Simulation summary

Pb5S2Se3 in C2/m by PBE (remark: without LO-TO splitting) -> highest optical phonon frequency at Γ 190 cm⁻¹
tetragonal ordered In₀.₈Ga₀.₂P₀.₂As₀.₈ in I-4m2, No. 119 by MACE-MPA-0 (machine-learned potential) (remark: without LO-TO splitting) -> highest optical phonon frequency at Γ 305 cm⁻¹
monoclinic SnPb₃I₈ in P2/m, No. 10 by PET-MAD-S 1.6+D3(BJ) (machine-learned potential) (remark: without LO-TO splitting) -> highest optical phonon frequency at Γ 126 cm⁻¹
rhombohedral C in R-3m, No. 166 by optB86b-vdW (remark: without LO-TO splitting) -> highest optical phonon frequency at Γ 1563 cm⁻¹; vs experiment: C (diamond, Fd-3m): highest zone-centre phonon 1332 cm⁻¹ (single crystal, T2g, Raman)
monoclinic Bi₅SbSeTe₈ in Cm, No. 8 by PET-OMat-S+D3(BJ) (machine-learned potential) (remark: without LO-TO splitting) -> highest optical phonon frequency at Γ 151 cm⁻¹
InGaAlAs3 in Imm2 by PET-OMAD-S (machine-learned potential) (remark: without LO-TO splitting) -> highest optical phonon frequency at Γ 352 cm⁻¹
Ti2GaAl in Pmmm by PET-OMat-S (machine-learned potential) (remark: without LO-TO splitting) -> highest optical phonon frequency at Γ 305 cm⁻¹
Ti3Cr2N5 in C2/m by PET-OMat-S (machine-learned potential) (remark: without LO-TO splitting) -> highest optical phonon frequency at Γ 590 cm⁻¹